First-principles data

monoclinic HfO2 (P21/c), interstitial Co, net spin 1 μB at charge +2 and 2 μB at charge +1
functional: HSE06
remark: a lower electronic state was found; such energies were too low in their lab check
vertical transition energy for radiative electron capture, initial charge state +2: 1.35 eV
vertical optical transition energy for electron ionization at q = +1: 3.99 eV